Calculated properties

Calculations on CuGePTe (space group R3m) with HSE12s yield a calculated band gap of 0.00 eV.
With PBEsol, we obtain for SrMgCu2Zn2 (space group P-3m1) a resistivity times mean free path, ρλ (along c) of 24.81 10⁻¹⁶ Ω m².
With SOGGA, we obtain for MgLa2Y (space group P4mm) (biaxially strained by +1.6% in the (001) plane, cell otherwise fixed) a calculated band gap of 0.00 eV.
Calculations on CaLaN4 (space group C2) (at the lattice parameters of SrLaN4) with PBEsol yield an electron-phonon coupling constant λ of 0.496 and an electrons' mean free path at 300 K of 4.682 nm.
With HSE06+D3(BJ), we obtain for WTiS2Se2 (space group P-6m2) a bulk modulus of 64 GPa.
Calculations on Ti2NbPd (space group Fm-3m) with PBEsol yield a formation energy of -0.30 eV/atom.
With PBEsol, we obtain for rhombohedral barium titanate (+1.6% biaxial strain parallel to (0001)) an energy relative to the unstrained cell of 6.357 meV/atom and a mean in-plane stress, positive in tension of 4.850 GPa.
With r2SCAN, we obtain for Pb2AlNbO6 (space group Fm-3m) (+1.2% [001]/[110] shear strain) (remark: without LO-TO splitting) a highest zone-center phonon frequency of 814 cm-1.
With HSE06, we obtain for AgMnCdAlO4 (space group I-4) a volume of 13.7 Å³/atom.
With PBEsol, we obtain for Mg2CdZnTe4 (space group Amm2) (remark: without LO-TO splitting) a highest zone-center phonon frequency of 264 cm-1.
With r2SCAN, we obtain for CdZnTe2 (space group Pmm2) (+1% biaxial strain parallel to (001)) a calculated band gap of 1.35 eV.
With PBEsol, we obtain for SrAgRhH6 (space group F-43m) a volume of 10.1 Å³/atom.
Calculations on Al2B3P5 (space group Imm2) with PET-OMAD-S (machine-learned potential) yield a bulk modulus of 118 GPa.
Calculations on Ir5LiAl4 (space group P4/mmm) with PBEsol yield a bulk modulus of 226 GPa.
Calculations on Heusler YPd2Sn (at a pressure of 5 GPa) with HSEsol yield a density of states within about 0.2 eV of the Fermi level of 0.393 states/eV per atom and a mean Fermi velocity of 6.267 10⁵ m/s.
Calculations on Ga3Al3B2As8 (space group R3m) with PBEsol+D3(BJ) yield a hole mass (harmonic mean over directions) of 0.195 m_e.
With HSE06, we obtain for Ta2Fe2Ir3Rh (space group Fmmm) a net magnetic moment of 0.71 μB/atom.
Calculations on SrAg4Zn (space group P-6m2) with r2SCAN yield a volume of 21.1 Å³/atom.
With vdW-DF2, we obtain for PtIrGe2 (space group Pmc2_1) a formation energy of -0.28 eV/atom.
With HSE06, we obtain for In2PAs (space group P3m1) (+2.4% biaxial strain parallel to (0001)) a calculated smallest direct gap of 0.477 eV.
With PBEsol, we obtain for Al2CO (aluminum monoxycarbide) (space group I-42d) (uniaxial [100] strain of +1%) a volume of 11.2 Å³/atom.
Calculations on RbVSe2 (space group I-4m2) with PBEsol yield a formation energy of -0.76 eV/atom.
Calculations on Cd2PbS2Te (space group I-4m2) with DD-PBE0 yield a calculated band gap of 1.87 eV.
Calculations on D022 TaPt3 with HSE06 yield a density of states within about 0.2 eV of the Fermi level of 0.267 states/eV per atom, a mean Fermi velocity of 7.148 10⁵ m/s, a shear modulus (Hill average) of 125.5 GPa, a Young's modulus (Hill average) of 329.4 GPa, an elastic constant C11 of 401.9 GPa and an elastic constant C12 of 244.1 GPa.